Computed values

Compound & Space group & Method & Remark & ΔE$_f$ [eV/atom] \\
\hline
Ba2AuSi & R3m & DFT-PBEsol & - & -0.5 \\
Au$_2$In$_2$CuSb & R3m, #160 & DFT-PBEsol & - & -0.1 \\
Mn$_3$NiN & P$\bar{4}$m2, #115 & DFT-r2SCAN & - & -0.4 \\
Na$_2$Li$_2$ZrO$_4$ & C2/m, #12 & DFT-PBEsol & - & -2.4 \\
Mn4Al4SiGe3 & I4mm & SevenNet-l3i5 (machine-learned potential) & - & -0.3 \\
Cd$_3$ZnTe$_4$ & Cm, #8 & DFT-r2SCAN & - & -0.6 \\
A15 Nb$_3$Te & - & DFT-r2SCAN & - & -0.2 \\
NiWF$_6$ & R$\bar{3}$, #148 & rVV10 & doubtful: it includes the strain energy of another functional's geometry & -2.3 \\